Calculated properties

SrSi (strontium monosilicide) [P2_1/c, monoclinic] / r²SCAN / crystal density: 3.49 g/cm^3 / ΔE vs. competing phases: 77 meV per atom / energy of cohesion: 3.70 eV per atom; vs experiment: SrSi (CrB type (CaSi isotype), Cmcm): density 3.39 g/cm³ (single crystal)
TiAuAl [F-43m, cubic] / r²SCAN / crystal density: 8.08 g/cm^3 / ΔE vs. competing phases: 42 meV per atom / energy of cohesion: 4.41 eV per atom
RbSb2O3I [R3m, rhombohedral] / r²SCAN / crystal density: 4.46 g/cm^3 / ΔE vs. competing phases: 13 meV per atom / energy of cohesion: 3.72 eV per atom
rocksalt zirconium nitride [Fm-3m, cubic] / r²SCAN / crystal density: 7.25 g/cm^3 / energy of cohesion: 7.18 eV per atom / DOS at the Fermi level: 0.325 per eV per atom; vs experiment: density 7.349 g/cm³ (NaCl type, X-ray density), cohesive energy 335 kcal/mol